crystal & space group & theory & remark & ΔH$_{mix}$ relative to CuGaSe$_{2}$ (P4/mmm) and CuGaS$_{2}$ (P4/mmm) [meV per atom] \\
\hline
Cu$_{2}$Ga$_{2}$SeS$_{3}$ & I4/mmm & r2SCAN & doubtful: the cell and its end members may not have kept one structure & 21.12 \\